Simulation summary

| Formula | Space group | Functional | Mean Bader charge on strontium atoms [e] | Mean Bader charge on bismuth atoms [e] | Mean Bader charge on osmium atoms [e] | Mean Bader charge on oxygen atoms [e] |
|---|---|---|---|---|---|---|
| Sr2BiOsO6 | C2/m | DFT (r2SCAN) | 1.63 | 1.95 | 2.32 | -1.25 |